DFT results

Task: estimate the PBEsol result for the (110) surface of rock-salt ZrN (Fm-3m) (19.3 Å film).
Answer: mean distance to the nearest neighbour 2.231 Å, distance between the film's outermost nuclei 17.52 Å and shortest distance between two atoms 2.148 Å

Task: estimate the PBEsol result for a thin film exposing the (10-10) face of Sc2Al (about 13 Å thick, with Zr for the outermost Sc).
Answer: mean distance to the nearest neighbour 2.841 Å, height between the outermost atoms 11.09 Å and distance from a replaced site to the nearest atom of the rest of the film 2.725 Å

Q: What does PBE give for the (11-20) surface of wurtzite indium antimonide (7.0 Å film)?
A: The mean distance to the nearest neighbour is 2.848 Å, the distance between the film's outermost nuclei is 5.183 Å and the shortest distance between two atoms is 2.829 Å.

Task: estimate the PBEsol result for the (11-20) surface of cadmium germanium nitride (P3m1) (8.2 Å film).
Answer: mean distance to the nearest neighbour 1.912 Å, distance between the film's outermost nuclei 7.280 Å and shortest distance between two atoms 1.743 Å